{"compound": "amorphous In-Ga-Zn-O (In:Ga:Zn = 4:1:1)", "system": "O atom (bonded to 4 In; 2.71 Å from the defect) at an O vacancy (charge +2; the missing O was bonded to 4 In; nearest metals In at 2.2 Å, In at 2.5 Å, In at 2.5 Å, In at 2.6 Å and In at 3.1 Å)", "method": "HSE06 on r²SCAN geometries", "remark": "such values missed their lab check; a learned potential made the glass", "quadrupole coupling C_Q of ¹⁷O [MHz]": 3.16}
{"compound": "amorphous In-Ga-Zn oxide (In:Ga:Zn = 3:2:1)", "system": "O atom (bonded to 3 In at 2.04 to 2.14 Å), defect-free, quenched sample 8", "method": "LAK on r²SCAN geometries", "remark": "such values missed their lab check; a learned potential made the glass", "quadrupole coupling C_Q of ¹⁷O [MHz]": 4.43}
{"compound": "indium zinc oxide (amorphous, 1 In per 3 Zn)", "system": "O atom (bonded to 1 In and 3 Zn at 1.95 to 2.12 Å) (the higher in coupling of 2 such), pristine structure from quench run 6", "method": "r²SCAN with semicore states", "remark": "such values missed their lab check; a learned potential made the glass", "quadrupole coupling C_Q of ¹⁷O [MHz]": 3.07}
{"compound": "amorphous InGaZnO4 (cooled at 3 K/ps)", "system": "O atom (bonded to 1 In, 1 Ga and 2 Zn; 2.64 Å from the defect) at an O vacancy with one H 3.4 Å away (charge -1; as H on metal; the missing O was bonded to 2 Ga and 2 Zn; the metals nearest to the vacant site are Zn at 1.3 Å, Zn at 1.6 Å, Ga at 2.3 Å, In at 2.8 Å and Ga at 3.2 Å)", "method": "DFT-r2SCAN", "remark": "such values missed their lab check; a learned potential made the glass; it may ionize in a larger cell; metals trap two of the electrons, and in HSE06 such forms are almost never as stable as charge +1", "quadrupole coupling C_Q of ¹⁷O [MHz]": -2.98, "field-gradient asymmetry η": 0.24}
{"compound": "non-crystalline Ga2O3", "system": "O atom (bonded to 3 Ga; 2.75 Å from the defect) at an O vacancy (charge +2; the missing O was bonded to 3 Ga; nearest metals Ga at 1.8 Å, Ga at 2.5 Å, Ga at 2.5 Å, Ga at 2.5 Å and Ga at 3.1 Å)", "method": "HSE06 on r²SCAN geometries", "remark": "such values missed their lab check; a learned potential made the glass; includes a lasting rearrangement of the glass", "quadrupole coupling C_Q of ¹⁷O [MHz]": 6.11}
{"compound": "indium gallium oxide (amorphous, 2 In per 1 Ga)", "system": "O atom (bonded to 3 In and 1 Ga at 1.90 to 2.36 Å), pristine structure from quench run 3", "method": "r²SCAN with semicore states", "remark": "such values missed their lab check; a learned potential made the glass", "quadrupole coupling C_Q of ¹⁷O [MHz]": -1.40}
{"compound": "amorphous In-Ga-Zn oxide (In:Ga:Zn = 1:4:1)", "system": "O atom (bonded to 2 Ga and 1 Zn at 1.80 to 2.19 Å), defect-free, quenched sample 4", "method": "r²SCAN with semicore states", "remark": "such values missed their lab check; a learned potential made the glass", "quadrupole coupling C_Q of ¹⁷O [MHz]": 6.37}
{"compound": "gallium zinc oxide (amorphous, 1 Ga per 2 Zn)", "system": "O atom (bonded to 4 Zn; 3.51 Å from the defect) at an O vacancy holding two H (charge +2; as one H on metal and a hydroxyl; the missing O was bonded to 2 Ga and 1 Zn; nearest metals Ga at 1.9 Å, Ga at 1.9 Å, Ga at 2.9 Å, Zn at 3.0 Å and Zn at 3.3 Å)", "method": "DFT-r2SCAN", "remark": "such values missed their lab check; a learned potential made the glass", "quadrupole coupling C_Q of ¹⁷O [MHz]": 1.84, "field-gradient asymmetry η": 0.51}
{"compound": "non-crystalline In2O3", "system": "O atom (bonded to 4 In at 2.10 to 2.30 Å), pristine structure from quench run 6", "method": "LAK on r²SCAN geometries", "remark": "such values missed their lab check; a learned potential made the glass", "quadrupole coupling C_Q of ¹⁷O [MHz]": 2.28}
{"compound": "indium zinc oxide (amorphous, 2 In per 1 Zn)", "system": "O atom (bonded to 2 In and 2 Zn; 3.08 Å from the defect) at an O vacancy holding one H (charge -1; as H on metal; the missing O was bonded to 3 In and 1 Zn; nearest metals In at 1.8 Å, In at 2.3 Å, Zn at 2.7 Å, In at 3.7 Å and In at 3.8 Å)", "method": "HSE06 on r²SCAN geometries", "remark": "such values missed their lab check; a learned potential made the glass; it may ionize in a larger cell; metals trap two of the electrons, and in HSE06 such forms are almost never as stable as charge +1", "quadrupole coupling C_Q of ¹⁷O [MHz]": 3.83}
{"compound": "amorphous In-Ga-Zn-O (In:Ga:Zn = 1:1:2)", "system": "O atom (bonded to 2 Ga and 1 Zn; 3.58 Å from the defect) at interstitial H (charge -1; as H on metal; nearest metals Ga at 1.7 Å, In at 1.9 Å, Zn at 2.8 Å, Zn at 2.9 Å and Zn at 3.2 Å)", "method": "HSE06 on r²SCAN geometries", "remark": "such values missed their lab check; a learned potential made the glass; usually not the lowest form at this charge", "quadrupole coupling C_Q of ¹⁷O [MHz]": 5.73}
{"compound": "indium zinc oxide (amorphous, 1 In per 2 Zn)", "system": "O atom (bonded to 2 In and 2 Zn at 1.95 to 2.28 Å), pristine structure from quench run 7", "method": "r²SCAN with semicore states", "remark": "such values missed their lab check; a learned potential made the glass; the sign means little, as η is near 1", "quadrupole coupling C_Q of ¹⁷O [MHz]": -2.98}
{"compound": "amorphous In-Ga-Zn oxide (In:Ga:Zn = 2:1:3)", "system": "O atom (bonded to 3 In and 1 Zn; 3.49 Å from the defect) at interstitial H (charge +1; as a hydroxyl; nearest metals Ga at 2.2 Å, Zn at 2.4 Å, Zn at 2.6 Å, Ga at 2.9 Å and In at 2.9 Å)", "method": "LAK on r²SCAN geometries", "remark": "such values missed their lab check; a learned potential made the glass", "quadrupole coupling C_Q of ¹⁷O [MHz]": 3.48}
{"compound": "gallium zinc oxide (amorphous, 5 Ga per 1 Zn)", "system": "O atom (bonded to 3 Ga; 3.03 Å from the defect) at an O vacancy holding one H (charge -1; as H on metal; the missing O was bonded to 3 Ga; nearest metals Ga at 1.5 Å, Ga at 1.5 Å, Ga at 1.8 Å, Ga at 3.3 Å and Ga at 3.5 Å)", "method": "LAK on r²SCAN geometries", "remark": "such values missed their lab check; a learned potential made the glass; metals trap two of the electrons", "quadrupole coupling C_Q of ¹⁷O [MHz]": 3.62}
{"compound": "amorphous In-Ga-Zn-O (In:Ga:Zn = 2:3:1)", "system": "O atom (bonded to 3 In at 2.05 to 2.10 Å), pristine structure from quench run 3", "method": "r²SCAN with semicore states", "remark": "such values missed their lab check; a learned potential made the glass", "quadrupole coupling C_Q of ¹⁷O [MHz]": 5.78}
{"compound": "gallium zinc oxide (amorphous, 2 Ga per 1 Zn)", "system": "O atom (bonded to 3 Ga; 3.68 Å from the defect) at interstitial H (charge -1; as a hydroxyl; nearest metals Ga at 2.4 Å, Zn at 2.4 Å, Zn at 2.5 Å, Ga at 3.0 Å and Ga at 3.4 Å)", "method": "HSE06 on r²SCAN geometries", "remark": "such values missed their lab check; a learned potential made the glass; metals trap two of the electrons; includes a lasting rearrangement of the glass", "quadrupole coupling C_Q of ¹⁷O [MHz]": -4.59}